r2SCAN on HSE06 geometries run on aluminium nitride (AlN), Zr–H complex (Zr(Al)–Hᵢ), charge +1, spin 1/2, about Cs symmetry, nucleus: Al with 4 N at 1.88 to 1.90 Å, 4.06 Å from the atom with the most spin (remark: this charge is never the stable one) finished: ²⁷Al quadrupolar coupling constant = 2.87 MHz, ∫(ρ↑ − ρ↓) dV over the atom's Voronoi cell = 0.009 electrons
LAK on r2SCAN geometries run on amorphous In-Zn oxide (In:Zn = 2:1), Zn atom (bonded to 4 O at 1.87 to 2.11 Å), defect-free, quenched sample 6 (remark: such values missed their lab check; a learned potential made the glass; the sign means little, as η is near 1) finished: C_Q(⁶⁷Zn) = -26.1 MHz
BEEF-vdW on rev-vdW-DF2 geometries run on bare Pd(111) substrate, ordered monolayer of the carboxylic acid C11H5F17O2 (R-COOH → RCOO* + ½ H2, R = 1H,1H,2H,2H-perfluorodecyl), 3.05 molecules per nm², 1 per cell (remark: not checked against measurements; r2SCAN+rVV10's magnetism here may be an artefact) finished: grafting energy per molecule from the vapour onto the ungrafted surface (favourable when negative) = -0.73 eV, bare-substrate work function = 5.48 eV
DFT-PBEsol run on layered hexagonal (held flat) AlN with Mg on 8.33% of the cation sites and Zr on 8.33% of the cation sites, clamped to the wurtzite phase's (0001) plane at +3% biaxial strain, one quasi-random Al40Mg4Zr4N48 cell (remark: not checked against measurements) finished: lattice parameter a = 3.278 angstrom, unit-cell parameter c = 4.336 angstrom
HSE06 ΔSCF on r2SCAN geometries run on In-Zn-O in the amorphous phase (In:Zn at. ratio 1:1), In atom (neighbours O at 2.16, 2.21, 2.23, 2.25 and 2.32 Å; H at 1.80 Å; nearest metal Zn at 2.98 Å; 1.8 Å from the defect) at interstitial H (charge -1; as H on metal; nearest metals In at 1.8 Å, In at 2.7 Å, Zn at 2.9 Å, In at 2.9 Å and Zn at 3.5 Å) (remark: not checked against measurements; a learned potential made the glass; the structure isn't a minimum in HSE06; usually not the lowest form at this charge; without the cell's charged background, about 0.2 eV higher per unit of positive charge) finished: ΔBE(In 3d) relative to the In mean in the defect-free film = -0.41 eV
r2SCAN on HSE06 geometries run on wurtzite ZnO (space group P63mc), Ni on Zn's site, charge 0, spin 1, about Cs symmetry, nucleus: O with 4 Zn at 1.97 to 1.98 Å, 3.18 Å from the atom with the most spin (remark: rough, as it's sensitive to the k-mesh; in a test radical the isotropic part was over 25% off the all-electron value) finished: ¹⁷O A_iso = -0.24 MHz, ¹⁷O anisotropic HFCC A_aniso (A∥ = A_iso + 2A_aniso) = -0.41 MHz
r2SCAN ΔSCF on r2SCAN+rVV10 geometries run on F-terminated amorphous Al₂O₃ (7.2 F nm⁻²), O atom (bonded to C, and to Al of the surface) of intact adsorbed CO2, coverage 0.90 per nm² (remark: not checked against measurements; one small patch, and a learned potential made the glass; the surface is metastable, as it has a lower form) finished: ΔBE(O 1s) vs. O bonded to C in CO₂(g) = 1.09 eV, O 1s CLS in the initial-state approximation, relative to O bonded to C in isolated CO₂ molecules = 2.25 eV, final-state relaxation contribution to the O 1s chemical shift from oxygen bonded to carbon in the free CO₂ molecule = -1.16 eV
r2SCAN ΔSCF on r2SCAN+rVV10 geometries run on bare Al(111), Ti atom (bonded to 4 N, and to 2 Al of the surface) of intact adsorbed Ti(NMe2)4, coverage 0.91 per nm² (remark: not checked against measurements; partly dissociated, with a bond stretched by over 18%; less sure for a transition metal in a compound) finished: core-level Ti 2p3/2 binding-energy shift (relative to Ti bonded to 4 N in gaseous Ti(NMe2)4, after adding the adsorbate-free surface's work function) = -1.32 eV, initial-state part of the Ti 2p3/2 shift (relative to Ti bonded to 4 N in gaseous Ti(NMe2)4, after adding the adsorbate-free surface's work function) = 1.93 eV, final-state (screening) part of the Ti 2p3/2 shift (relative to Ti bonded to 4 N in gaseous Ti(NMe2)4, after adding the adsorbate-free surface's work function) = -3.25 eV
r2SCAN+rVV10 run on rock salt-type ZnO:Li,Al (25% Li, 25% Al, relative to all cations), stress-free, one quasi-random Zn24Li12Al12O48 cell finished: effective coordination of Zn atoms = 5.7, average first-shell bond length of Zn = 2.091 angstrom, effective coordination of Al atoms = 5.6, average first-shell bond length of Al = 1.920 angstrom, effective coordination of Li atoms = 5.5, average first-shell bond length of Li = 2.104 angstrom
G0W0@ωB97X-D3(BJ)//ωB97X-D3(BJ) run on gaseous ZnCl(iPr-amd), name: chloro(N,N'-diisopropylacetamidinato)zinc finished: ionization energy of occupied level 1, counted from the highest, degenerate levels grouped = 8.1 eV
r2SCAN+rVV10 run on monoclinic (P21/c) ZrO2 with Ga on 6.25% of the cation sites and compensating vacancies on 1.56% of the O sites, clamped to the polar phase's (001) plane at 0% biaxial strain, in its own lowest orientation, one quasi-random Zr30Ga2O63 cell (remark: not checked against measurements) finished: energy difference from the polar Pca2_1 film, E − E_film(Pca2_1) = -20.0 meV per formula unit
B2GP-PLYP-D3(BJ)//ωB97X-D3(BJ) run on gaseous MgCp(OSiMe3), name: (cyclopentadienyl)(trimethylsiloxo)magnesium (remark: not checked against measurements) finished: vertical IE = 9.07 eV, adiabatic ionization energy (AIE) including structural rearrangement of the cation = 8.62 eV, AEA = 0.16 eV, vertical electron detachment energy of the anion = 0.98 eV